r2SCAN + Landauer transport predicts that S solute at the Σ9 (221)[1-10] STGB in fcc Rh (interstitial occupancy, solute areal density of 1.15×10¹⁴ cm⁻²) (remark: this method missed its lab check on pure metals' clean boundaries; may not be converged) has a solute contribution to the specific grain boundary resistance of 0.034 fΩ m², a specific resistance of 0.438 fΩ m², a mean probability of electron backscattering at the interface of 49.7 % and a conductance per area from the Landauer formula of 1.135 ×10¹⁵ S/m².
DFT-HSE06 gives Be on Hf's site in monoclinic HfO2 (space group P21/c) (remark: this charge state isn't settled) a nearest-neighbour distance d_NN of Be (neighbour: O), charge +2 of 1.66 Å, an off-center displacement of Be (charge state +2) of 0.83 Å, a nearest-neighbour distance d_NN of Be (neighbour: O), charge +1 of 1.58 Å, an off-center displacement of Be (charge state +1) of 1.00 Å, a nearest-neighbour distance d_NN of Be (neighbour: O), charge -2 of 1.54 Å and an off-center displacement of Be (charge state -2) of 1.04 Å.
ωB97M-V//ωB97X-D3(BJ) gives gaseous GaMe(dmae) (name: (2-dimethylaminoethoxo)(methyl)gallium) (remark: not checked against measurements) an IP_vert of 6.33 eV, an ionization energy (adiabatic) of 5.09 eV, an EA_v of 0.23 eV, an adiabatic electron affinity of 0.92 eV and a VDE (anion) of 1.47 eV.
r2SCAN+rVV10//rev-vdW-DF2 gives the reaction N₂H₄* + F* → NH₂NH* + HF* on Ir(111) precovered with 11.6 F per nm² (cell cross-section 1.03 nm^2) (remark: the same calculation in rev-vdW-DF2 missed its lab check on clean surfaces' barriers) a transition-state destabilisation relative to the clean surface, both energies referenced to the gas (positive = less stable) of -2.02 eV.
DFT-r2SCAN predicts that O-site F in amorphous Ga-Zn mixed oxide ([Ga]:[Zn] = 5:1) (O position with first-shell Ga at 1.90, 1.92 Å and Zn at 2.01, 2.12 Å in the undefected host, E_F at the CB minimum, (1/2)F₂ and (1/2)O₂ as energy references) (remark: a learned potential made the glass; not checked against measurements; one site in one model) has an E^f (q = +1) of -0.17 eV and an E^f (q = -1) of 0.58 eV.
RPBE//rev-vdW-DF2 predicts that the reaction cyclo[CH(CH2CH3)CH2CH2CH2CH2CH2]* → cyclo[C(CH2CH3)CH2CH2CH2CH2CH2]* + H* on Ru(10-15) has an E_TS relative to the gas-phase reactant of 1.31 eV.
RPBE on r2SCAN geometries predicts that Ruᵢ in molybdenum monocarbide (MoC) (space group P-6m2) (remark: not checked against measurements) has an impurity formation energy of Ru with μ_Ru = E_bulk(Ru) of 8.76 eV.
DFT-r2SCAN predicts that wurtzite AlN with Gd on 33.3% of the cation sites ((0001) film at -3% biaxial strain, one quasi-random Al32Gd16N48 cell) (remark: not checked against measurements) has a piezoelectrically stiffened longitudinal sound velocity along the c axis of 7.20 km/s.
LAK on r2SCAN geometries gives an O atom (bonded to 3 Ga; 3.59 Å from the defect) at an O vacancy holding two H (charge 0; as two H on metals; the missing O was bonded to 1 In, 1 Ga and 2 Zn; nearest metals Zn at 1.7 Å, Ga at 1.9 Å, Zn at 2.3 Å, In at 2.4 Å and Zn at 3.5 Å) in amorphous In-Ga-Zn oxide (In:Ga:Zn = 1:3:2) (remark: such values missed their lab check; a learned potential made the glass) a NQCC C_Q for ¹⁷O of 5.02 MHz.
DFT-HSE06 predicts that the Cuᵢ–C_Si complex in diamond cubic silicon (space group Fd-3m) (N↑ − N↓ equivalent to 1 μB at q = 0 and 0 μB at q = -1, higher-lying local minimum at q = 0) (remark: one charge is never the lowest (negative U); the pair isn't bound at some charges; one vibration describes it poorly; such barriers missed their lab check, and real ones can be far lower) has a classical barrier to electron trapping by the defect in charge state 0, from configuration-coordinate curves of 0.01 eV, a Marcus barrier for electron capture in charge state 0 of 0.01 eV and an activation barrier for capture of a hole at charge -1, Marcus model of 0.04 eV.
HSE06 on r2SCAN geometries gives an O atom (bonded to 3 In and 1 Zn; 3.06 Å from the defect) at interstitial H (charge +1; as a hydroxyl; nearest metals Zn at 2.3 Å, Zn at 2.5 Å, In at 2.6 Å, Zn at 2.9 Å and In at 2.9 Å) in indium zinc oxide (amorphous, 1 In per 1 Zn) (remark: such values missed their lab check; a learned potential made the glass) a NQCC C_Q for ¹⁷O of 3.03 MHz.
r2SCAN on HSE06 geometries predicts that the Vac_Si–P_Si complex in low quartz (silica) (charge 0, spin 1/2, about C1 symmetry, nucleus: P with 4 O at 1.45 to 1.58 Å, part of the defect, 3.87 Å from the atom with the most spin) (remark: the isotropic part lacks core polarization) has a ³¹P Fermi contact hyperfine constant of -0.31 MHz and a b(³¹P) (A∥ = a + 2b) of 0.53 MHz.
DFT-HSE06 predicts that missing O atom near the interface of amorphous HfO₂ with amorphous InGaZnO₄ (1.1 Å into the amorphous HfO2 from interface 1, total charge +2, reaction: H in the O vacancy + H on a nearby anion → the vacancy + H2) (remark: one path at one site in one model; the H2 is bound to the site; not checked against measurements) has a ΔE‡ (forward) of 0.70 eV, a reverse reaction barrier of 0.06 eV and an energy change of the reaction (products minus reactants) of 0.64 eV.
DFT-r2SCAN gives phosphorus trapped by the titanium vacancy in titanium aluminide (TiAl) (space group P4/mmm) (7 Ti and 5 Al around P, one Al hop giving V_Al + Al_Ti, vacancy E_f included, P uptake from PH₃ with H₂ evolution, removed Ti relative to its elemental phase) (remark: not checked against measurements; run without spin, though r2SCAN would give the crystal moments) a solution energy E_sol excluding zero-point energy of -0.35 eV and a dissolution energy including zero-point vibrational energy of -0.55 eV.
RPBE predicts that an ordered alloy with Si on 1 of 8 Al sites in AlN (space group P63mc) (wurtzite structure, neutral Al7SiN8 cell of symmetry P3m1, in shear on (10-10) along [-12-10], other stresses relaxed) has a τ_true(γ = 1.4%) of 1.47 GPa, a τ_true(γ = 3.5%) of 3.63 GPa, a τ_true(γ = 7%) of 6.96 GPa, a τ_true(γ = 10.5%) of 9.82 GPa, a τ_true(γ = 14%) of 12.3 GPa and a τ_true(γ = 17.5%) of 14.4 GPa.
scalar-relativistic MP2 gives a free pair of neutral barium and lead atoms (vs. E_cm, classical scattering on the repulsive part of V(r), lowest state found) (remark: not checked against measurements) a cross section for momentum transfer at an energy of 100 eV of 6.53 Å² and a cross section for momentum transfer at an energy of 300 eV of 4.16 Å².
HISS gives the Hᵢ–Vac_Zn complex in IGZO (InGaZnO₄) (space group P2/m) (cation-ordered structure, total magnetic moment 1 μB for q = 0 and 0 μB for q = -1) (remark: one charge is never the lowest (negative U); such barriers missed their lab check, and real ones can be far lower) a classical barrier to electron trapping by the defect in charge state 0, from configuration-coordinate curves of 0.30 eV, a Marcus barrier for electron capture in charge state 0 of 0.22 eV, a hole capture barrier E_b (classical, CCD, initial charge state q = -1) of 0.00 eV and an activation barrier for capture of a hole at charge -1, Marcus model of 0.01 eV.
HISS + transition-state theory with a kT/h prefactor gives an N dangling bond (backed by two Si) near the interface of Si3N4 on the polar faces of GaN (1.8 Å into the amorphous Si3N4 from interface 2, the N face, (000-1), of GaN against Si3N4, total charge +1, reaction: among the atoms of N-H + H on an anion, a step that breaks N-H, N-Si and N-H and forms N-H, N-Si and N-H) (remark: one path at one site in one model; a more direct path may be much lower; more than one step, with one saddle converged; not checked against measurements) a log₁₀ of the forward reaction rate (s⁻¹) including zero-point energy at 125 °C of -10.8, a log₁₀ of the forward reaction rate (s⁻¹) including zero-point energy at 400 °C of -0.9, a decadic logarithm of the ZPVE-corrected rate constant of the reverse reaction in s⁻¹ at 125 °C of -20.8 and a decadic logarithm of the ZPVE-corrected rate constant of the reverse reaction in s⁻¹ at 400 °C of -6.8.
PBEsol on rescaled r2SCAN geometries gives a free-standing 0.61 nm thick (111) film of CoSi2 (space group Fm-3m) (6 atomic layers, both faces Si-terminated and cut 0.77 Å above the next Co layer, with 8.2 F atoms/nm² adsorbed in an ordered layer on the top face, 300 K, current along [1-21]) (remark: not checked against measurements) a conductance per unit width in the ballistic limit (Fermi energy shifted by -0.2 eV) of 5.53 G₀/nm, a conductance per unit width in the ballistic limit (Fermi energy shifted by -0.1 eV) of 4.84 G₀/nm, a conductance per unit width in the ballistic limit (Fermi energy shifted by +0.1 eV) of 4.85 G₀/nm and a conductance per unit width in the ballistic limit (Fermi energy shifted by +0.2 eV) of 5.26 G₀/nm.
RPBE predicts that tantalum nitride (TaN) (space group Fm-3m) (remark: in r2SCAN the structure is unstable, or nearly so, even before it's strained) has a unit-cell parameter a of 4.439 Å. Experimentally, it has a = 4.336 Å (δ, fcc).
r2SCAN + T-matrix and Boltzmann transport predicts that Ga on In's site in bixbyite In2O3 (space group Ia-3) (S6-symmetric In site, neutral) (remark: this method missed its lab check) has a critical defect density n_c for a 10% loss of lattice thermal conductivity (LTC) at 300 K of 4.3e+20 per cm³.
harmonic transition-state theory on r2SCAN+rVV10//rev-vdW-DF2 predicts that the reaction CH2CCHC* → CHCCHC* + H* on Ni/Si-terminated NiSi(010) (axes b < a < c) (remark: the same calculation in rev-vdW-DF2 missed its lab check on barriers; the surface itself rearranges) has a log10 of the forward rate constant in s⁻¹ at 200 °C of 1.4, a log10 of the forward rate constant in s⁻¹ at 300 °C of 3.4, a log10 of the forward rate constant in s⁻¹ at 400 °C of 4.9 and a log10 of the reverse rate coefficient in s⁻¹ per surface site at 300 °C, for unit coverages of the reacting species of 7.4.
PBE0-D3(BJ)//ωB97X-D3(BJ) predicts that gaseous CN (name: cyano radical) (remark: not checked against measurements) has an IP_vert of 14.12 eV, an EA_v of 3.89 eV and a VDE (anion) of 3.90 eV.
RPBE on r2SCAN geometries gives Co on N's site in WN (space group Pm-3m) (rich limits set by the pure elements or spontaneous vacancies, ignoring other compounds) (remark: not checked against measurements) a dissolution energy of Co from bulk Co (W-rich) of 1.94 eV and a dissolution energy of Co from bulk Co (N-rich) of 2.42 eV.